According to r2SCAN meta-GGA, Zr3Be2Ge2 (space group Immm) (spin-orbit: if heavy) has a 300 K resistivity of 8-nm-wide square nanowires from r2SCAN, corrected for spin-orbit interaction where applicable of 24.4 μΩ·cm.
According to r2SCAN+rVV10, CdBe₂Te₃ (space group Cmc2₁, #36) has a shear modulus of elasticity of 29 GPa and a Young's modulus of 73 GPa.
At the HSE06 hybrid DFT level, GaGe₆As (space group I4̄2m, #121) shows a computed smallest direct band-gap energy Eg,dir of 0.58 eV, a mass per unit volume of 5.20 g/cm³ and a signed distance to the hull of all other phases (positive above) of 90 meV atom⁻¹.
According to Boltzmann equation in PET-MAD, on a structure that the potential relaxed and DFT didn't, GeSi (space group P3̄m1, #164) (temperature: 300) has an orientationally averaged κph at room temperature from the BTE with MLIP force constants of 37.98 W/(m·K), a phonon thermal conductivity in the direction of highest conductivity at room temperature from Boltzmann transport calculations with an ML potential of 46.40 W/(m·K), a phonon thermal conductivity κph in the direction where it is lowest, from the Boltzmann equation with an ML potential at room temperature of 21.14 W/(m·K), a ratio of maximum to minimum directional lattice thermal conductivity at room temperature from the Boltzmann transport equation with a machine learning interatomic potential of 2.20, an isotopically pure mean κL at room temperature (MLIP, BTE) of 41.64 W/(m·K) and a mean relative phonon linewidth at room temperature (BTE, machine-learning potential) of 0.36 %.
According to r2SCAN, with independent particles, MgNiTe (space group F4̄3m, #216) has a k (film, λ = 365 nm) of 1.92 and a 365 nm refractive index (RI) of the film of 2.95.
At the Boltzmann equation in PET-MAD, on a structure that the potential relaxed and DFT didn't level, Sr₃SnI₂ (space group C2/m, #12) (temperature: 300) shows a MLIP-BTE fraction of phonon thermal conductivity arising from intermode tunneling at room temperature of 35.53 %, a fraction of the scattering of heat-carrying phonons arising from four-phonon (4ph) processes at room temperature in a Boltzmann transport calculation with a machine learning interatomic potential (MLIP) of 21.5 %, a κ-weighted median phonon MFP (MLIP, BTE, 300 K) of 3.6 nm, a phonon thermal conductivity along a at room temperature from the BTE with MLIP force constants of 0.38 W/(m·K), a lattice thermal conductivity κb at room temperature from BTE calculations with an ML potential of 0.29 W/(m·K) and a κL,c(300 K) from MLIP + phonon BTE of 0.31 W/(m·K).
At the Boltzmann equation in PET-MAD, on a structure that the potential relaxed and DFT didn't level, MgZnPtO₄ (space group Imma, #74) (temperature: 300) shows an orientationally averaged κph at room temperature from the BTE with MLIP force constants of 27.34 W/(m·K), a phonon thermal conductivity in the direction of highest conductivity at room temperature from Boltzmann transport calculations with an ML potential of 37.11 W/(m·K), a phonon thermal conductivity κph in the direction where it is lowest, from the Boltzmann equation with an ML potential at room temperature of 20.98 W/(m·K), a ratio of maximum to minimum directional lattice thermal conductivity at room temperature from the Boltzmann transport equation with a machine learning interatomic potential of 1.77, an isotopically pure mean κL at room temperature (MLIP, BTE) of 27.99 W/(m·K) and a mean relative phonon linewidth at room temperature (BTE, machine-learning potential) of 1.00 %.
At the r2SCAN meta-GGA level, ScHf₇Os₈ (space group Pm3̄m, #221) shows a formation enthalpy of -0.8 eV/atom.